- Ba$_2$LaRuS$_2$O$_4$ (I4/mmm, no. 139): SevenNet-l3i5 (machine-learned potential) (remark: not the ground state; doubtful: the cell and its end members may not have kept one structure) formation energy referenced to the Fm$\bar{3}$m phases of Ba$_2$LaRuO$_6$ and Ba$_2$LaRuS$_6$ 123.4 meV/atom